Simulation summary

Within HSE06 + SOC, positive charge carriers (holes) in Ca2NF [Fd-3m] (remark: The holes are so heavy that they may hop rather than move in bands, which the calculation assumes) is found to have a highest power factor over relaxation time (300 K) of 32 ×10¹⁰ W/(m K² s), a highest power factor over relaxation time (600 K) of 34 ×10¹⁰ W/(m K² s) and a highest power factor over relaxation time (900 K) of 34 ×10¹⁰ W/(m K² s).
Within HSE06 + SOC, positive charge carriers (holes) in Mg2AgF5 [Cmcm] is found to have a highest power factor over relaxation time (300 K) of 15 ×10¹⁰ W/(m K² s), a highest power factor over relaxation time (600 K) of 24 ×10¹⁰ W/(m K² s) and a highest power factor over relaxation time (900 K) of 28 ×10¹⁰ W/(m K² s).
Electrons in RbNaS [P4/nmm] was studied in r²SCAN + SOC, where its highest power factor over relaxation time (300 K) equals 2.3 ×10¹⁰ W/(m K² s), its highest power factor over relaxation time (600 K) equals 6.3 ×10¹⁰ W/(m K² s) and its highest power factor over relaxation time (900 K) equals 11 ×10¹⁰ W/(m K² s).
Positive charge carriers (holes) in x-Ca2SiO4 was studied in HSE06 + SOC (remark: The holes are so heavy that they may hop rather than move in bands, which the calculation assumes), where its highest power factor over relaxation time (300 K) equals 4.6 ×10¹⁰ W/(m K² s), its highest power factor over relaxation time (600 K) equals 5.8 ×10¹⁰ W/(m K² s) and its highest power factor over relaxation time (900 K) equals 5.9 ×10¹⁰ W/(m K² s).
Positive charge carriers (holes) in β-tridymite SiO2 [P63/mmc] was studied in r²SCAN + SOC, where its highest power factor over relaxation time (300 K) equals 37 ×10¹⁰ W/(m K² s), its highest power factor over relaxation time (600 K) equals 57 ×10¹⁰ W/(m K² s) and its highest power factor over relaxation time (900 K) equals 65 ×10¹⁰ W/(m K² s).
Within HSE06 + SOC, positive charge carriers (holes) in VCu3O4 [I-42m] is found to have a highest power factor over relaxation time (300 K) of 19 ×10¹⁰ W/(m K² s), a highest power factor over relaxation time (600 K) of 29 ×10¹⁰ W/(m K² s) and a highest power factor over relaxation time (900 K) of 29 ×10¹⁰ W/(m K² s).
Electrons in the conduction band of ordered CdSnSb0.5P1.5 [C2] was studied in r²SCAN + SOC (remark: The undoped crystal's own electrons and holes change the coefficient by 10 μV/K or more up to 10¹⁸ per cm³ at 900 K, and the second set's often at heavier doping and lower temperature too. Those values hang on the gap, and on giving electrons and holes the same relaxation time. r2SCAN usually makes a gap too narrow. HSE06 gives these bands a gap of 0.79 eV), where its highest power factor over relaxation time (300 K) equals 1.1 ×10¹⁰ W/(m K² s), its highest power factor over relaxation time (600 K) equals 5.5 ×10¹⁰ W/(m K² s) and its highest power factor over relaxation time (900 K) equals 16 ×10¹⁰ W/(m K² s).
Within r²SCAN + SOC, positive charge carriers (holes) in La2CaTe4 [I-42d] is found to have a highest power factor over relaxation time (300 K) of 6.2 ×10¹⁰ W/(m K² s), a highest power factor over relaxation time (600 K) of 18 ×10¹⁰ W/(m K² s) and a highest power factor over relaxation time (900 K) of 27 ×10¹⁰ W/(m K² s).
Within HSE06 + SOC, positive charge carriers (holes) in ordered CuGaTe0.5S1.5 [C2] is found to have a highest power factor over relaxation time (300 K) of 16 ×10¹⁰ W/(m K² s), a highest power factor over relaxation time (600 K) of 46 ×10¹⁰ W/(m K² s) and a highest power factor over relaxation time (900 K) of 68 ×10¹⁰ W/(m K² s).
Electrons in the conduction band of scheelite-type PrAsO4 was studied in r²SCAN + SOC, where its highest power factor over relaxation time (300 K) equals 26 ×10¹⁰ W/(m K² s), its highest power factor over relaxation time (600 K) equals 56 ×10¹⁰ W/(m K² s) and its highest power factor over relaxation time (900 K) equals 73 ×10¹⁰ W/(m K² s).
Within HSE06 + SOC, electrons in the conduction band of SrB2F8 [P-3m1] is found to have a highest power factor over relaxation time (300 K) of 3.5 ×10¹⁰ W/(m K² s), a highest power factor over relaxation time (600 K) of 9.6 ×10¹⁰ W/(m K² s) and a highest power factor over relaxation time (900 K) of 17 ×10¹⁰ W/(m K² s).
Within HSE06 + SOC, positive charge carriers (holes) in PtPdS2 [Pmmm] is found to have a highest power factor over relaxation time (300 K) of 21 ×10¹⁰ W/(m K² s), a highest power factor over relaxation time (600 K) of 60 ×10¹⁰ W/(m K² s) and a highest power factor over relaxation time (900 K) of 94 ×10¹⁰ W/(m K² s).